Calculated properties

| Formula | Symmetry | System | Functional | Mean ε$_{trans}$ [%] |
|---|---|---|---|---|
| beta-tridymite SiO$_2$ | P6$_3$/mmc | ε_[1$\bar{1}$00] = -1%, uniaxial | GGA-PBEsol | 0.334 |
| calcite-type MgCO$_3$ | - | ε_[11$\bar{2}$0] = +3.6%, uniaxial | GGA-PBE | -0.883 |
| delta-WN | P-6m2 | -1% uniaxial strain along [1-100] | GGA-PBEsol | 0.255 |
| SnSi5C6 | R3 | -0.75% uniaxial strain along [1-100] | GGA-PBE | 0.116 |
| Sr$_2$Hg$_4$CdIn | R$\bar{3}$m | ε_[1$\bar{1}$00] = -0.8%, uniaxial | GGA-PBEsol | 0.299 |
| Sn$_2$SSe$_3$ | P$\bar{3}$m1 | ε_[1$\bar{1}$00] = +1%, uniaxial | PBE+D3(BJ) | -0.319 |
| BaPtSi$_3$ | I4mm | ε_[001] = -1.5%, uniaxial | GGA-PBEsol | 0.455 |
| SrGa2 | P6/mmm | -0.8% uniaxial strain along [1-100] | GGA-PBEsol | 0.156 |
| LuNi5 | P6/mmm | +2% uniaxial strain along [1-100] | GGA-PBE | -0.541 |
| Si$_5$Ge$_3$Sn$_2$ | R3m | ε_[0001] = +2.4%, uniaxial | r2SCAN meta-GGA | -0.382 |
| Ba$_3$HfSn$_2$O$_9$ | P4/mmm | ε_[110] = -1%, uniaxial | GGA-PBEsol | 0.250 |
| rutile RhO$_2$ | - | ε_[110] = +0.75%, uniaxial | GGA-PBEsol | -0.129 |